We ran r2SCAN meta-GGA on NaMgAlF6 [#146] and found that its ΔH_f is -3.68 eV per atom.
When scandium oxyfluoride [#59] is calculated with rev-vdW-DF2, the ΔH_f is -3.88 eV per atom.
We ran r2SCAN+U on Li2NiTcO4 [#10] and found that its ΔH_f is -1.83 eV per atom.
When CrNi4Cu2Si [#139] is calculated with GGA-PBE, the ΔH_f is -0.10 eV per atom.